DFT results

formula  space group  case  functional  remark  result
orthorhombic ordered Ba0.25Sr0.75TiO3  Amm2  on the lattice of BaSr3Zr4O12  DFT-PBEsol  doubtful  hole mass (harmonic mean over directions) 1.343 m_e
triclinic C14H12O8S4  P-1  +3.6% uniaxial strain along [100]  DFT (LDA)  -  hole mass (harmonic mean over directions) 2.325 m_e
C2H8ClNOPb  P-1  -  HSE06+D3(BJ)  without LO-TO splitting  highest zone-center phonon 3193 cm-1
rhombohedral Mn3PtCo4  R3m  -  PBEsol+DMFT  -  largest lasting moment of a d shell in the paramagnet 2.041 μB; largest instantaneous moment of a d shell 2.777 μB; mass enhancement of the quasiparticles 2.352
arsenopyrite-type FeAsSe  -  -  DFT-r2SCAN  -  electron effective mass 2.43 m_e
cubic CaGeSe2  Fd-3m  -  DFT (LDA)  -  elastic constant C44 25.21 GPa; Poisson's ratio (Hill average) 0.244; longitudinal speed of sound in a polycrystal 4.846 km/s; transverse speed of sound in a polycrystal 2.821 km/s; elastic Debye temperature 327.6 K
AsNi2GaO6  R3  -  DFT-HSE06  -  formation energy -1.50 eV/atom
Bi2O2S  Pnnm  +1% biaxial strain in the (100) plane  DFT-HSE06  -  volume 18.1 Å³/atom
SrTiO3  I4/m  -  DFT-PBEsol  -  hole mass (harmonic mean over directions) 2.234 m_e
monoclinic ordered Hf0.5Zr0.25Ti0.25Se2  P2  +0.8% biaxial strain in the (100) plane  rev-vdW-DF2  doubtful: the gap is so narrow that the bands may be crossed or inverted  theoretical band gap 0.03 eV
monoclinic SnTiSe2Te2  P2/m  -  r2SCAN+D3(BJ)  -  bulk modulus 31 GPa
Rh4Zn3Sn  I4/mmm  -  DFT (LDA)  -  formation energy -0.49 eV/atom
monoclinic InAlHgS2Te2  C2  -  DFT-r2SCAN  -  mean distance from the Hg site to its 2 nearest neighbours 2.675 Å
Fe2Pt3Co7  C2/m  -  DFT-PBEsol  -  density of states within about 0.4 eV of the Fermi level 1.073 states/eV per atom; spin polarisation near the Fermi level -48.06 %; shear modulus (Hill average) 112.1 GPa; Young's modulus (Hill average) 290.2 GPa; largest spin moment on one atom 2.762 μB; Poisson's ratio (Hill average) 0.294
NbRe3S4Se4  P-6m2  -  v2-sregTM  -  density of states within about 0.4 eV of the Fermi level 0.670 states/eV per atom
trigonal Ga3AuSc2  P3m1  -  DFT-PBEsol  -  lattice constant a 4.312 Å; lattice constant c 6.652 Å; density 7.691 g/cm³; mean distance to the nearest neighbour 2.647 Å
CdBiI  P21/m  -  rMGGAC  -  hole mass (harmonic mean over directions) 0.433 m_e
monoclinic Ni2Au2TeO6  C2/m  on the lattice of Ag2Ni2TeO6  DFT-PBEsol  -  density of states within about 0.4 eV of the Fermi level 0.306 states/eV per atom; spin polarisation near the Fermi level 37.63 %; largest spin moment on one atom 1.441 μB
Fe4CoPb2  R-3m  -  DFT-r2SCAN  -  magnetic moment 1.66 μB/atom
tetragonal Al2PdIr2MnTi2  P-4m2  +2.4% biaxial strain in the (001) plane  r2SCAN+rVV10  -  theoretical band gap 0.00 eV
triclinic C5H4N2O3Te2  P-1  -  HSE06+D3(BJ)  doubtful  hole mass (harmonic mean over directions) 2.166 m_e
cubic InCuIrTi  F-43m  -1.6% biaxial strain in the (111) plane  vdW-DF3-opt1  -  density of states within about 0.2 eV of the Fermi level 0.823 states/eV per atom; mean Fermi velocity 2.927 10⁵ m/s
trigonal ZnCd2S2Te  P3m1  +0.75% uniaxial strain along [1-100]  r2SCAN+rVV10  doubtful: the gap is so narrow that the bands may be crossed or inverted  theoretical smallest direct gap 0.030 eV
tetragonal BeCN2  I-42d  +0.75% biaxial strain in the (001) plane  DFT-HSE06  -  electron effective mass 0.85 m_e